Task: estimate the r2SCAN result for a dilute Mo impurity in monoclinic HfW7 (space group C2/m).
Answer: solution enthalpy ΔH_sol of molybdenum -0.80 eV, ΔH_sol(Mo) at saturation -0.77 eV and Mo solute misfit volume ΔV -3.9 Å^3